{"compound": "hexagonal potassium fluorotitanate", "space_group": "P6_3mc", "method": "DFT-r2SCAN", "remark": "signs depend on the cell's orientation", "linear EO (Pockels) coefficient r13 [pm/V]": -0.62, "linear EO (Pockels) coefficient r51 [pm/V]": 0.23, "linear EO (Pockels) coefficient r33 [pm/V]": -0.17}
{"compound": "monoclinic AgZnGaS3", "space_group": "Cm", "method": "DFT-r2SCAN", "remark": "signs depend on the cell's orientation", "linear EO (Pockels) coefficient r11 [pm/V]": 3.93, "linear EO (Pockels) coefficient r33 [pm/V]": -2.36, "linear EO (Pockels) coefficient r31 [pm/V]": -1.96, "linear EO (Pockels) coefficient r53 [pm/V]": -1.87, "linear EO (Pockels) coefficient r51 [pm/V]": -1.31, "linear EO (Pockels) coefficient r13 [pm/V]": -1.15}
{"compound": "hexagonal Pr4NS3Cl3", "space_group": "P6_3mc", "method": "DFT-r2SCAN", "remark": "signs depend on the cell's orientation", "linear EO (Pockels) coefficient r33 [pm/V]": -4.56, "linear EO (Pockels) coefficient r13 [pm/V]": 0.77, "linear EO (Pockels) coefficient r51 [pm/V]": 0.22}
{"compound": "monoclinic ordered In0.75Al0.25N", "space_group": "Cm", "method": "DFT-r2SCAN", "remark": "signs depend on the cell's orientation", "linear EO (Pockels) coefficient r21 [pm/V]": -2.70, "linear EO (Pockels) coefficient r33 [pm/V]": -2.48, "linear EO (Pockels) coefficient r23 [pm/V]": -2.33, "linear EO (Pockels) coefficient r62 [pm/V]": -2.25, "linear EO (Pockels) coefficient r13 [pm/V]": 2.22, "linear EO (Pockels) coefficient r42 [pm/V]": -2.17}
{"compound": "monoclinic CoSi3P3", "space_group": "P2_1", "method": "DFT-r2SCAN", "remark": "signs depend on the cell's orientation", "linear EO (Pockels) coefficient r61 [pm/V]": 0.06, "linear EO (Pockels) coefficient r32 [pm/V]": 0.05}
{"compound": "hexagonal BaTiGe3O9", "space_group": "P-6c2", "method": "DFT-r2SCAN", "remark": "signs depend on the cell's orientation", "linear EO (Pockels) coefficient r22 [pm/V]": -1.35}
{"compound": "tetragonal Y2GeWO8", "space_group": "I-4", "method": "DFT-r2SCAN", "remark": "signs depend on the cell's orientation", "linear EO (Pockels) coefficient r41 [pm/V]": -3.19, "linear EO (Pockels) coefficient r63 [pm/V]": -2.72, "linear EO (Pockels) coefficient r13 [pm/V]": -1.91, "linear EO (Pockels) coefficient r51 [pm/V]": -1.09}
{"compound": "gamma-diindium triselenide", "method": "r2SCAN and r2SCAN+rVV10", "remark": "signs depend on the cell's orientation", "linear EO (Pockels) coefficient r33 [pm/V]": 3.52, "linear EO (Pockels) coefficient r13 [pm/V]": -1.95, "linear EO (Pockels) coefficient r51 [pm/V]": -0.73, "linear EO (Pockels) coefficient r41 [pm/V]": 0.04}
{"compound": "orthorhombic ZnBeSe2", "space_group": "Pna2_1", "method": "DFT-r2SCAN", "remark": "signs depend on the cell's orientation", "linear EO (Pockels) coefficient r33 [pm/V]": 1.22, "linear EO (Pockels) coefficient r23 [pm/V]": -0.69, "linear EO (Pockels) coefficient r42 [pm/V]": -0.59, "linear EO (Pockels) coefficient r51 [pm/V]": -0.53, "linear EO (Pockels) coefficient r13 [pm/V]": -0.43}
{"compound": "FeTiTe", "space_group": "F-43m", "method": "DFT-r2SCAN", "remark": "signs depend on the cell's orientation", "linear EO (Pockels) coefficient r41 [pm/V]": 1.63}
{"compound": "triclinic Lu3Y5O12", "space_group": "P1", "method": "DFT-r2SCAN", "remark": "signs depend on the cell's orientation", "linear EO (Pockels) coefficient r53 [pm/V]": 0.05, "linear EO (Pockels) coefficient r33 [pm/V]": -0.05, "linear EO (Pockels) coefficient r21 [pm/V]": 0.05, "linear EO (Pockels) coefficient r12 [pm/V]": 0.04, "linear EO (Pockels) coefficient r42 [pm/V]": -0.04, "linear EO (Pockels) coefficient r41 [pm/V]": 0.03}
{"compound": "BiVO4", "space_group": "C2", "method": "DFT-r2SCAN", "remark": "signs depend on the cell's orientation", "linear EO (Pockels) coefficient r43 [pm/V]": 10.1, "linear EO (Pockels) coefficient r41 [pm/V]": 6.55, "linear EO (Pockels) coefficient r22 [pm/V]": 4.24, "linear EO (Pockels) coefficient r32 [pm/V]": 3.84, "linear EO (Pockels) coefficient r52 [pm/V]": 1.05, "linear EO (Pockels) coefficient r12 [pm/V]": 0.83}
{"compound": "tetragonal Ag2BeSnS4", "space_group": "I-42m", "method": "DFT-r2SCAN", "remark": "signs depend on the cell's orientation", "linear EO (Pockels) coefficient r41 [pm/V]": -1.37, "linear EO (Pockels) coefficient r63 [pm/V]": -0.22}
{"compound": "orthorhombic Ag3TaTe2Se2", "space_group": "Cmm2", "method": "r2SCAN and r2SCAN+rVV10", "remark": "signs depend on the cell's orientation", "linear EO (Pockels) coefficient r51 [pm/V]": 0.92, "linear EO (Pockels) coefficient r33 [pm/V]": -0.52, "linear EO (Pockels) coefficient r13 [pm/V]": 0.17, "linear EO (Pockels) coefficient r42 [pm/V]": 0.15, "linear EO (Pockels) coefficient r23 [pm/V]": -0.06}
{"compound": "triclinic Bi3W2SbO12", "space_group": "P1", "method": "DFT-r2SCAN", "remark": "signs depend on the cell's orientation", "linear EO (Pockels) coefficient r22 [pm/V]": -14.3, "linear EO (Pockels) coefficient r12 [pm/V]": -11.7, "linear EO (Pockels) coefficient r43 [pm/V]": -9.98, "linear EO (Pockels) coefficient r32 [pm/V]": -9.67, "linear EO (Pockels) coefficient r61 [pm/V]": -9.46, "linear EO (Pockels) coefficient r33 [pm/V]": 5.47}
{"compound": "orthorhombic yttrium dititanate", "space_group": "Cmc2_1", "method": "DFT-r2SCAN", "remark": "signs depend on the cell's orientation", "linear EO (Pockels) coefficient r33 [pm/V]": -9.36, "linear EO (Pockels) coefficient r51 [pm/V]": -6.87, "linear EO (Pockels) coefficient r13 [pm/V]": -6.38, "linear EO (Pockels) coefficient r42 [pm/V]": 5.06, "linear EO (Pockels) coefficient r23 [pm/V]": -1.28}
{"compound": "tetragonal ordered Mg0.5Cd0.25Zn0.25O", "space_group": "I-42m", "method": "DFT-r2SCAN", "remark": "signs depend on the cell's orientation", "linear EO (Pockels) coefficient r41 [pm/V]": -2.32, "linear EO (Pockels) coefficient r63 [pm/V]": -2.12}
{"compound": "tetragonal Ag2BeSiTe4", "space_group": "I-4", "method": "r2SCAN and r2SCAN+rVV10", "remark": "signs depend on the cell's orientation", "linear EO (Pockels) coefficient r41 [pm/V]": -4.84, "linear EO (Pockels) coefficient r63 [pm/V]": -4.38, "linear EO (Pockels) coefficient r13 [pm/V]": -1.20, "linear EO (Pockels) coefficient r51 [pm/V]": -1.03}
{"compound": "monoclinic BaSc2F8", "space_group": "C2", "method": "DFT-r2SCAN", "remark": "signs depend on the cell's orientation", "linear EO (Pockels) coefficient r61 [pm/V]": 0.39, "linear EO (Pockels) coefficient r63 [pm/V]": -0.36}
{"compound": "CaMgP2Se6", "space_group": "R3", "method": "r2SCAN and r2SCAN+rVV10", "remark": "signs depend on the cell's orientation", "linear EO (Pockels) coefficient r22 [pm/V]": 1.62, "linear EO (Pockels) coefficient r33 [pm/V]": -0.95, "linear EO (Pockels) coefficient r11 [pm/V]": 0.24, "linear EO (Pockels) coefficient r41 [pm/V]": 0.06, "linear EO (Pockels) coefficient r13 [pm/V]": 0.03, "linear EO (Pockels) coefficient r51 [pm/V]": 0.02}
{"compound": "orthorhombic scandium niobate", "space_group": "Pnc2", "method": "DFT-r2SCAN", "remark": "signs depend on the cell's orientation", "linear EO (Pockels) coefficient r42 [pm/V]": 6.29, "linear EO (Pockels) coefficient r33 [pm/V]": 6.07, "linear EO (Pockels) coefficient r23 [pm/V]": 4.71, "linear EO (Pockels) coefficient r51 [pm/V]": 2.52, "linear EO (Pockels) coefficient r13 [pm/V]": 2.21}
{"compound": "orthorhombic SrAg2SnS4", "space_group": "I222", "method": "DFT-r2SCAN", "remark": "signs depend on the cell's orientation", "linear EO (Pockels) coefficient r52 [pm/V]": -3.30, "linear EO (Pockels) coefficient r41 [pm/V]": -3.19, "linear EO (Pockels) coefficient r63 [pm/V]": -2.27}
{"compound": "orthorhombic Ca2InAlO5", "space_group": "Cmc2_1", "method": "DFT-r2SCAN", "remark": "signs depend on the cell's orientation", "linear EO (Pockels) coefficient r33 [pm/V]": 1.77, "linear EO (Pockels) coefficient r13 [pm/V]": 0.62, "linear EO (Pockels) coefficient r23 [pm/V]": -0.05, "linear EO (Pockels) coefficient r42 [pm/V]": -0.04, "linear EO (Pockels) coefficient r51 [pm/V]": 0.00}
{"compound": "orthorhombic MgGeN2", "space_group": "Pna21", "method": "DFT-r2SCAN", "remark": "signs depend on the cell's orientation", "linear EO (Pockels) coefficient r33 [pm/V]": 0.82, "linear EO (Pockels) coefficient r23 [pm/V]": -0.31, "linear EO (Pockels) coefficient r13 [pm/V]": -0.20, "linear EO (Pockels) coefficient r51 [pm/V]": -0.10, "linear EO (Pockels) coefficient r42 [pm/V]": -0.08}
{"compound": "monoclinic YAs3O9", "space_group": "Cc", "method": "DFT-r2SCAN", "remark": "signs depend on the cell's orientation", "linear EO (Pockels) coefficient r42 [pm/V]": -1.68, "linear EO (Pockels) coefficient r23 [pm/V]": -1.66, "linear EO (Pockels) coefficient r33 [pm/V]": 0.99, "linear EO (Pockels) coefficient r11 [pm/V]": -0.93, "linear EO (Pockels) coefficient r13 [pm/V]": 0.77, "linear EO (Pockels) coefficient r62 [pm/V]": 0.58}
{"compound": "monoclinic SnGe4O9", "space_group": "C2", "method": "DFT-r2SCAN", "remark": "signs depend on the cell's orientation", "linear EO (Pockels) coefficient r61 [pm/V]": -13.4, "linear EO (Pockels) coefficient r63 [pm/V]": -7.24, "linear EO (Pockels) coefficient r22 [pm/V]": -5.82, "linear EO (Pockels) coefficient r41 [pm/V]": -4.62, "linear EO (Pockels) coefficient r43 [pm/V]": -3.94, "linear EO (Pockels) coefficient r12 [pm/V]": -3.00}
{"compound": "LaGaSe2", "space_group": "Pm", "method": "r2SCAN and r2SCAN+rVV10", "remark": "signs depend on the cell's orientation", "linear EO (Pockels) coefficient r53 [pm/V]": 0.66, "linear EO (Pockels) coefficient r51 [pm/V]": 0.63, "linear EO (Pockels) coefficient r42 [pm/V]": 0.60, "linear EO (Pockels) coefficient r31 [pm/V]": -0.31}
{"compound": "trigonal In2AlF9", "space_group": "P321", "method": "DFT-r2SCAN", "remark": "signs depend on the cell's orientation", "linear EO (Pockels) coefficient r41 [pm/V]": 0.27, "linear EO (Pockels) coefficient r11 [pm/V]": 0.17}
{"compound": "defect chalcopyrite zinc aluminum selenide", "method": "DFT-r2SCAN", "remark": "signs depend on the cell's orientation", "linear EO (Pockels) coefficient r41 [pm/V]": -2.07, "linear EO (Pockels) coefficient r63 [pm/V]": -1.92, "linear EO (Pockels) coefficient r51 [pm/V]": 0.24, "linear EO (Pockels) coefficient r13 [pm/V]": 0.15}
{"compound": "cubic ordered GaAs0.875P0.125", "space_group": "F-43m", "method": "DFT-r2SCAN", "remark": "signs depend on the cell's orientation", "linear EO (Pockels) coefficient r41 [pm/V]": 2.15}
{"compound": "monoclinic CaZrGe2O7", "space_group": "C2", "method": "DFT-r2SCAN", "remark": "signs depend on the cell's orientation", "linear EO (Pockels) coefficient r22 [pm/V]": -0.46, "linear EO (Pockels) coefficient r12 [pm/V]": -0.08}
{"compound": "orthorhombic PbB5O7F3", "space_group": "Cmc2_1", "method": "DFT-r2SCAN", "remark": "signs depend on the cell's orientation", "linear EO (Pockels) coefficient r51 [pm/V]": 2.36, "linear EO (Pockels) coefficient r13 [pm/V]": 2.25, "linear EO (Pockels) coefficient r33 [pm/V]": -1.42, "linear EO (Pockels) coefficient r42 [pm/V]": -0.69, "linear EO (Pockels) coefficient r23 [pm/V]": 0.14}